Computed values

hydroxylated α-cristobalite SiO2(101) (single silanols, 4.9 OH/nm²), band of the Si-O stretch of OH bonded to Hf and Si (mixed with the bend of OH bonded to Si; motion of the slab's own bonds; 2 modes per cell) at the reacting site after the step O-HfCl3* + H2 → O-HfHCl2* + HCl (earlier: HfCl4 binds at O-H and loses Cl as HCl), lateral cell size 1.6 nm² | GGA-PBEsol (remark: not checked against measurements; the product may have lower forms; less sure, as it couples to atoms that were held) | out-of-plane IR intensity per cell: 10 km/mol